When wurtzite mercury(II) telluride(10-10) (4.0 Å film) is calculated with PBEsol, the surface energy per unit area is 0.1 J m-2.
We ran PBE on a (110)-oriented surface of LaAlGe (lanthanum aluminum germanide) in I41md (7.7 Å film) and found that its surface energy per unit area is 1.0 J m-2.
We ran PBE on the (11-20) surface of AuGaSTe in R3m (6.4 Å film) and found that its surface energy per unit area is 0.2 J m-2.
When a (010)-oriented surface of lautite (CuAsS) in Pnma (5.7 Å film) is calculated with r2SCAN (remark: doubtful: it includes the strain energy of another functional's geometry), the surface energy per unit area is 0.5 J m-2.
When SiGeO4(110) in I41md (6.5 Å film) is calculated with PBEsol, the surface energy per unit area is 1.1 J m-2.
We ran PBEsol on the (001) surface of rock-salt ZrN in Fm-3m (6.9 Å film) (remark: doubtful: it includes the strain energy of another functional's geometry) and found that its surface energy per unit area is 1.7 J m-2.
When Ta2VC3(010) in C2/c (13.9 Å film) is calculated with r2SCAN+rVV10 (remark: doubtful: it includes the strain energy of another functional's geometry), the surface energy per unit area is 3.6 J m-2.
We ran PBEsol on Sc3In2N5(010) in Immm (4.6 Å film) and found that its surface energy per unit area is 1.1 J m-2.
We ran PET-OMAD-S (machine-learned potential) on the (110) surface of MgO in Fm-3m (9.0 Å film) and found that its surface energy per unit area is 2.3 J m-2. When MgO (Fm-3m) is measured, the mean surface energy is 1 J/m² (298 K, in vacuum).
When a (010)-oriented surface of SrSO3 (strontium sulphite) in P21/m (7.9 Å film) is calculated with r2SCAN, the surface energy per unit area is 0.7 J m-2.
When TiTaSi4(010) in P2/c (8.6 Å film) is calculated with PET-MAD-S 1.6 (machine-learned potential), the surface energy per unit area is 2.3 J m-2.
When Heusler LuCu2In(110) in Fm-3m (9.3 Å film) is calculated with PBE+D3 (remark: doubtful: it includes the strain energy of another functional's geometry), the surface energy per unit area is 1.7 J m-2.
When a (101)-oriented surface of YOCl (yttrium oxide chloride) in P4/nmm (9.9 Å film) is calculated with PBE (remark: doubtful: it includes the strain energy of another functional's geometry), the surface energy per unit area is 0.6 J m-2.
When the (11-20) surface of HgPbSTe in R3m (9.6 Å film) is calculated with PET-MAD-S 1.6 (machine-learned potential), the surface energy per unit area is 0.1 J m-2.
When TiGeSi(100) in Fdd2 (4.9 Å film) is calculated with LDA (remark: doubtful: it includes the strain energy of another functional's geometry), the surface energy per unit area is 1.5 J m-2.
We ran rev-vdW-DF2 on the (100) surface of W2MoGe2Si4 in Fmm2 (4.6 Å film) (remark: doubtful: it includes the strain energy of another functional's geometry) and found that its surface energy per unit area is 2.1 J m-2.
We ran r2SCAN on HfZr2CN2(10-10) in P-3m1 (5.6 Å film) (remark: doubtful: it includes the strain energy of another functional's geometry) and found that its surface energy per unit area is 2.9 J m-2.
When Li5Al4(10-10) in P-3m1 (3.8 Å film) is calculated with PBE (remark: doubtful: it includes the strain energy of another functional's geometry), the surface energy per unit area is 0.9 J m-2.
We ran WC on rock-salt baria(001) (11.0 Å film) (remark: doubtful: it includes the strain energy of another functional's geometry) and found that its surface energy per unit area is 0.3 J m-2.
When InGaN2(100) in Pmn21 (5.1 Å film) is calculated with PBEsol (remark: doubtful: it includes the strain energy of another functional's geometry), the surface energy per unit area is 1.6 J m-2.
When ErRuNiSi2(100) in I-4m2 (4.0 Å film) is calculated with PBE, the surface energy per unit area is 1.7 J m-2.
When the (11-20) surface of In2CS in P3m1 (3.8 Å film) is calculated with MACE-MPA-0 (machine-learned potential), the surface energy per unit area is 0.5 J m-2.
We ran PBE on K5Cl4Br(11-20) in R-3m (4.6 Å film) and found that its surface energy per unit area is 0.2 J m-2.
When TiMo4(010) in Fmmm (9.0 Å film) is calculated with PBE, the surface energy per unit area is 2.6 J m-2.
We ran LDA on a (100)-oriented surface of Bi2Se3 (dibismuth triselenide) in Pnma (5.8 Å film) and found that its surface energy per unit area is 0.2 J m-2.
We ran PBEsol on the (11-20) surface of PtCoOSe in R3m (4.6 Å film) and found that its surface energy per unit area is 0.8 J m-2.
When InAlAsSb(11-20) in P3m1 (8.6 Å film) is calculated with PBEsol, the surface energy per unit area is 0.5 J m-2.
When rock-salt columbium carbide(001) in Fm-3m (13.4 Å film) is calculated with r2SCAN, the surface energy per unit area is 1.5 J m-2. As measured, NbC (Fm-3m) has a mean surface energy of 2.35 J/m².
When MgCdZn3Se5(100) in Imm2 (4.1 Å film) is calculated with r2SCAN, the surface energy per unit area is 0.4 J m-2.
We ran r2SCAN on α-elemental tantalum(110) (9.3 Å film) (remark: doubtful: it includes the strain energy of another functional's geometry) and found that its surface energy per unit area is 2.5 J m-2. In experiments on Ta (bcc, Im-3m), the mean surface energy is 2.8 J/m².
We ran PBE on GaAl4Sb5(11-20) in R3m (6.6 Å film) and found that its surface energy per unit area is 0.5 J m-2.
When Sc2S2Se(100) in I-4m2 (5.7 Å film) is calculated with LDA, the surface energy per unit area is 0.7 J m-2.